DFT results

When AgI3 [R-3m] is calculated with r2SCAN+rVV10, the magnetic moment is 0.0 μB/atom. When YNpIr3In [P-3m1] is calculated with r²SCAN, the magnetic moment is 0.0 μB/atom. When MnO2Sr [P2_1/c] is calculated with r2SCAN+U, the magnetic moment is 0.0 μB/atom. When C2WZr [P6_3/mmc] is calculated with r²SCAN, the magnetic moment is 0.0 μB/atom. We ran r²SCAN on BiCoZr [F-43m] and found that its magnetic moment is 0.0 μB/atom. When Ba6H2Hf4O15 [P1] is calculated with HSE06, the magnetic moment is 0.0 μB/atom. When BrCl5Pt3 [P2_1] is calculated with r2SCAN+rVV10, the magnetic moment is 0.0 μB/atom. When K2PbPt [Cmcm] is calculated with PBE, the magnetic moment is 0.0 μB/atom. We ran r²SCAN on ordered Cs0.5K0.5AsO3 [P2_1] and found that its magnetic moment is 0.0 μB/atom. We ran r2SCAN+U on Na11Ni4O19Te3 [P1] (remark: the magnetic order is undecided) and found that its magnetic moment is 0.0 μB/atom. We ran r²SCAN on RbCaN [P4/nmm] and found that its magnetic moment is 0.0 μB/atom. We ran r²SCAN on scandium zirconate [R3] and found that its magnetic moment is 0.0 μB/atom. We ran r²SCAN on CrLiSe2 [P-3m1] and found that its magnetic moment is 0.8 μB/atom. We ran HSE06 on Sr2InTaO6 [C2/m] and found that its magnetic moment is 0.0 μB/atom. When ordered Na0.5Li0.5FeSe2 [I-4] is calculated with r2SCAN+rVV10, the magnetic moment is 0.0 μB/atom. When RbFeO(SO4) [P21] is calculated with HSE06, the magnetic moment is 0.0 μB/atom.